Calculated properties

Calculations on tin impurity on a silicon site at a pure-edge Lomer dislocation in cubic Si (silicon) in Fd-3m (Burgers vector 1/2⟨110⟩, line along ⟨110⟩, glide plane (001), core structure: 5/7 ring, one defect per 15.4 Å of line) with r²SCAN (remark: this method missed its lab check; the crystal between the cell's cores is strongly sheared) yield a binding energy to the dislocation (positive if they attract, charge 0) of 0.99 eV.
Calculations on As on Si's site at the C core of the basal 90° Shockley partial in SiC in P63mc (4H polytype, Burgers vector 1/3⟨1-100⟩, line along ⟨11-20⟩, glide plane (0001), core structure: glide set, with the double-period reconstruction, one defect per 12.3 Å of line) with r²SCAN (remark: this method missed its lab check in Si) yield a binding energy to the dislocation (positive if they attract, Fermi level 0.48 eV above the valence band) of 0.29 eV and a binding energy to the dislocation (positive if they attract, Fermi level 2.4 eV above the valence band) of 1.20 eV.